{"compound": "RbKPdH2", "space_group": "#107", "method": "r2SCAN shifted to the HSE06 gap", "direct absorption at 589 nm [per μm]": 8.9}
{"compound": "Tl2HfSe3", "space_group": "P21/m", "system": "Tl on Se's site, site 2e at 0.45 0.25 0.29", "method": "HSE06 hybrid DFT", "transition level above valence band (+3/+2) [eV]": 0.27, "transition level below conduction band (+3/+2) [eV]": 0.76, "transition level above valence band (+2/+1) [eV]": 0.55, "transition level below conduction band (+2/+1) [eV]": 0.48}